Computed values

[DFT (r2SCAN)] Sc6Se5 in C2/m: bandwidth of hyperbolic dispersion = 0.00 eV, ⟨ε_2^inter⟩ (800–2500 nm) = 40